With r²SCAN, we obtain for InPd7 (Fm-3m, No. 225) a cell volume per atom of 15.4 Å³ per atom. With r²SCAN, we obtain for GaFeGe2 (Cmmm, No. 65) a cell volume per atom of 16.0 Å³ per atom. With r2SCAN+rVV10, we obtain for In2SbSe5 (P3m1) a cell volume per atom of 27.0 Å³ per atom. With r²SCAN, we obtain for HfFeMnN3 (Pm, No. 6) a cell volume per atom of 11.7 Å³ per atom. Calculations on Au2Se4S2O6 (C2/m, No. 12) (nonmagnetic calculation) with r2SCAN+rVV10 yield a cell volume per atom of 18.1 Å³ per atom. Calculations on AgNbSiS4 (Pm) with r2SCAN+rVV10 yield a cell volume per atom of 20.2 Å³ per atom. With r2SCAN+rVV10, we obtain for LaSbS4 (P-1, No. 2) (nonmagnetic calculation) a cell volume per atom of 24.0 Å³ per atom. Calculations on AlZnAgO3 (P4/nmm, No. 129) with r²SCAN yield a cell volume per atom of 11.6 Å³ per atom.